Calculated properties

formula & space group & system & functional & remark & highest optical phonon frequency at Γ [cm⁻¹] \\
\hline
Ti$_{2}$MnFe & P4/mmm & (001) plane strained biaxially by +2.25%, remaining dimensions unchanged & CHGNet 0.3.0 (machine-learned potential) & without LO-TO splitting & 181 \\